Simulation summary

Task: estimate the r2SCAN+U result for CoCrO(PO₄) in P4₁22.
Answer: cell volume per atom 11 Å^3/atom

Q: What does DFT (PBE) give for RbNbS₂ in P6₃/mmc?
A: The ρ is 4.69 g/cc, the decomposition energy (negative if stable) is 70 meV/atom and the crystal binding energy relative to isolated atoms is 4.60 eV per atom.

Task: estimate the r2SCAN+rVV10 result for K₂CrSe₂ in Ibam.
Answer: shear modulus μ 9 GPa and elastic modulus 25 GPa

Q: What does r2SCAN+rVV10 give for Sc3BeB4C in P-6?
A: The cell volume per atom is 10 Å^3/atom.

Task: estimate the r2SCAN+U result for K2CoAlO4 in C2.
Answer: maximum magnetic moment on an individual atom 2.76 μB, μ0M 0.00 T and E(lowest non-FM order) − E(FM) -213 meV per magnetic atom

Q: What does r2SCAN+U+rVV10 give for CrVI₂Br₂ in C2/c?
A: The ρ is 4.85 g/cc and the decomposition energy (negative if stable) is 26 meV/atom.

Task: estimate the DFT (r2SCAN) result for Fe₂O(AsO₄) in I4₁/amd.
Answer: ρ 4.58 g/cc, decomposition energy (negative if stable) 56 meV/atom, crystal binding energy relative to isolated atoms 4.78 eV per atom and density of states at the Fermi energy 0.12 per eV per atom

Task: estimate the DD-r2SCANH result for MgHPO₄ in P2₁.
Answer: offset of the lowest direct gap above the band gap computed with DD-r²SCANH 0.06 eV

Task: estimate the a switching path (energies and Berry phases in r2SCAN+U) result for CsFeO₂ in Ima2.
Answer: theoretical polarization switching field 181.8 MV/cm

Q: What does DFT (r2SCAN) give for FeNi₃C in Pm3̄m?
A: The ρ is 7.76 g/cc, the crystal binding energy relative to isolated atoms is 5.06 eV per atom and the density of states at the Fermi energy is 0.812 per eV per atom.

Q: What does DFT (PBE) give for Hf₂(CN₂)N₂ in P3̄m1?
A: The ρ is 8.05 g/cc, the decomposition energy (negative if stable) is -17 meV/atom and the crystal binding energy relative to isolated atoms is 7.04 eV per atom.

Task: estimate the DFT (r2SCAN) result for Zr₂Pd₂In in P4/mbm.
Answer: bulk elastic modulus 139 GPa

Q: What does DFT (LDA) give for RuNb₃S₆ in P6₃22?
A: The ρ is 5.82 g/cc and the density of states at the Fermi energy is 0.49 per eV per atom.

Task: estimate the hybrid DFT (HSE06) result for CsYZn₃Se₅ in R3m.
Answer: calculated direct gap Eg^dir 2.51 eV

Task: estimate the DFT (r2SCAN) result for Li₂CaMgF₆ in P2₁.
Answer: magnetization M 0.0 Bohr magnetons per atom

Task: estimate the r2SCAN+rVV10 result for Mn₃TiO₆ in R3.
Answer: maximum magnetic moment on an individual atom 4.00 μB, μ0M 0.00 T and E(lowest non-FM order) − E(FM) -69 meV per magnetic atom

Q: What does r2SCAN+rVV10 give for RbAuBr₃ in I4/mmm?
A: The ρ is 5.37 g/cc, the decomposition energy (negative if stable) is -4 meV/atom and the crystal binding energy relative to isolated atoms is 2.78 eV per atom.

Q: What does PBE+U give for Na₄Ni₃MnO₈ in R3̄m?
A: The ρ is 4.42 g/cc and the density of states at the Fermi energy is 0.46 per eV per atom.

Task: estimate the r2SCAN+rVV10 result for MgInAlTe4 in I-4.
Answer: ρ 4.79 g/cc, decomposition energy (negative if stable) -2 meV/atom and crystal binding energy relative to isolated atoms 3.25 eV per atom

Q: What does r2SCAN+U give for K₂CoO₃ in C2/m?
A: The formation enthalpy is -1.4 eV per atom.

Q: What does DFT (PBE) give for Ta2Ru5AlB2 in P4/mbm?
A: The cell volume per atom is 13 Å^3/atom.

Task: estimate the r2SCAN+D4 result for BiIrS₃ in Pnma.
Answer: formation enthalpy -0.5 eV per atom

Q: What does r2SCAN+rVV10 give for KAgCl2 in P63mc?
A: The cell volume per atom is 25 Å^3/atom.

Q: What does hybrid DFT (HSE06) give for ThSe₂ in P6̄2m?
A: The calculated energy gap is 0.6 eV.